crystal, symmetry, case, method, calculated min. direct gap [eV], measured
Cd2SnS2Te, P3m1, -, vdW-DF-cx, 0.324, -
InAl2As3, Imm2, pressurized to 4 GPa, DFT-HSE06, 2.097, -
W2Mo2Te5Se3, Pm, -, DFT-PBEsol, 0.866, -
zinc-blende gallium phosphide, F-43m, -, TASK, 3.157, smallest direct gap 2.74 eV (gap at the Γ point)
cristobalite-type boron arsenate, -, +2.4% biaxial strain parallel to (110), GW (G₀W₀@r2SCAN), 8.377, -
ScAl5N6, P3m1, +3% biaxial strain in the (0001) plane, r2SCANh, 4.272, -
strontium nitride hydride (Sr2NH), P-3m1, -, DD-r2SCANH, 3.007, -
lithium thiogallate (LiGaS2), P-4m2, keeping the LiInS2 lattice, TM, 1.815, unstrained LiGaS2 (Pna21): band gap 4.15 eV